Computed values

DFT-PBE predicts that a (110)-oriented AuCu3-type LaPd$_3$ surface has a surface energy of 1.20 J/m2.

r2SCAN+rVV10 predicts that K5Ir4Zn2As6 in I4/mmm has a volume of 22.4 Å³/atom.

r2SCAN+rVV10 gives tetragonal gallium orthoarsenate (GaAsO$_4$) in No. 113 a density of 6.14 g/cm³, an energy above competing phases of 18 meV/atom and a cohesive energy of 4.60 eV/atom. As measured, GaAsO4 (hexagonal, P3121) has a density of 4.2 g/cm³.

VASP (PBEsol with hybrid band edges) gives Si, doped with 10^20.4 cm⁻³ Ga, grown at 1200 °C a log10 of the holes per cm³ of 20.40, a log10 of the solubility per cm³ of 20.04 and a supersaturation of 0.219 eV.

HSE (33% exact exchange) defect energies in mass action gives GaAs grown at 750 °C (anion share 0.8) with Be at a doping level of 10^17.5 cm⁻³ (remark: in holes, at the solubility limit) a log10 of the doping limit per cm³ of 19.37.

r2SCAN, with faces that a learned potential relaxed and DFT didn't predicts that BaZn2F6 in C2/m has a formation energy of a 5 nm particle, from slabs that a learned potential relaxed and DFT didn't of -3.035 eV per atom.

VASP (PBEsol) predicts that ZrN (B$_1$) evaluated at 0.5 on the N-richness scale has a share of {100} facets of 99.1 %, a mean work function of 2.47 eV and a spread of the work function of 452 meV.

DFT-PBEsol predicts that hexagonal LaNi$_3$Zn$_2$ in No. 191 has a volume of 14.9 Å³/atom.

DFT (r2SCAN) gives tetragonal CaTa$_6$Ru$_3$ in No. 123 (spin polarization neglected) a volume of 17.4 Å³/atom.

DD-r2SCANH with spin-orbit coupling predicts that monoclinic CaAl$_2$ThO$_6$ in No. 11 has an excess of the least direct gap over the band gap by DD-r2SCANH of 0.03 eV.

r2SCAN with spin-orbit coupling gives tetragonal thorium(IV) chloride (ThCl$_4$) in No. 88 a band gap with spin-orbit coupling in r2SCAN of 4.08 eV.

r2SCAN+rVV10 predicts that Hf4Rh4Hg3 in I4mm has a density of 14.19 g/cm³, an energy above competing phases of 95 meV/atom, a cohesive energy of 5.34 eV/atom and a states at Fermi level of 0.60 per eV per atom.

DFT (r2SCAN) predicts that GdPt3 in P63/mmc has a magnetic moment of 0.00 μB/atom.

DFT (r2SCAN) gives a (10-12)-oriented hexagonal SrBeSi surface in No. 194 a surface energy of 0.98 J/m2.

hybrid DFT (HSE06) gives Ca11Te9Cl4 in R-3m a calculated least direct gap of 3.67 eV.

DFT (r2SCAN) gives tetragonal TbIrSi$_3$ in No. 107 a formation energy of -0.84 eV/atom.

DFT (r2SCAN) predicts that ZnGe4AsF in Pmma has a formation energy of -0.59 eV/atom.

DFT (r2SCAN) gives LaB4 in P4/mbm a magnetic moment of 0.00 μB/atom.

r2SCAN+rVV10 gives a (310)-oriented monoclinic Ce$_4$H(NH$_2$)$_3$N$_4$ surface in No. 8 a surface energy of 0.67 J/m2.

r2SCAN+rVV10 gives a (001)-oriented tetragonal Nb$_3$Rh$_2$Bi$_2$ surface in No. 123 a surface energy of 0.16 J/m2.

Our DFT code (PBE) predicts that Cu Σ5(210) grain boundary with two B atoms has a work of separation of 2.79 J/m², a segregation energy of -1.27 eV per solute and a boundary expansion of 0.556 Å.

DFT (r2SCAN) predicts that the (0001) surface of Ca2Ir3Si in R-3m (another cut) has a surface energy of 1.27 J/m2.

r2SCAN+rVV10 gives monoclinic ScNbN$_2$Br$_2$ in No. 13 a formation energy of -1.61 eV/atom.

r2SCAN+rVV10 gives the (100) surface of InGaS3 in Cmc21 a semilocal ionisation energy of 6.65 eV and a semilocal electron affinity of 4.39 eV.

r2SCAN+U ΔSCF predicts that high-temperature barium metasilicate has a Stokes shift of Eu²⁺ of 1.12 eV and a depth of Eu²⁺'s 5d level below the conduction band of 0.75 eV.

DFT (r2SCAN) gives hexagonal Ti$_3$Ta$_2$Al$_3$ in No. 193 a density of 7.03 g/cm³, a cohesive energy of 5.34 eV/atom and a states at Fermi level of 0.44 per eV per atom.

r2SCAN+rVV10 gives orthorhombic beryllium dihydroxide (Be(OH)$_2$) in No. 41 a formation energy of -1.83 eV/atom. As measured, Be(OH)2 (P212121) has a formation enthalpy of -907.1 kJ/mol, or -1.88 eV/atom (298.15 K).

RPBE predicts that a (0001)-oriented hexagonal EuRh$_6$Sb$_4$ surface in No. 187 has an adsorption energy of N by RPBE of -0.37 eV, an adsorption energy of O by RPBE of -0.04 eV and an adsorption energy of N less that of O by RPBE of -0.33 eV.

DFT (r2SCAN) gives the (10-14) surface of SrMgS2 in R-3m a surface energy of 0.41 J/m2.

rev-vdW-DF2 predicts that 2H-cadmium(II) iodide has a magnetic moment of 0.00 μB/atom.

DFT (r2SCAN) predicts that orthorhombic CsLi$_2$F$_3$ in No. 36 has a hole self-trapping energy of 1.50 eV and a depth of the self-trapped hole's level of 4.49 eV.

r2SCAN+D4 predicts that orthorhombic Li$_4$TeCl$_2$ in No. 70 has a density of 2.66 g/cm³ and an energy above competing phases of 77 meV/atom.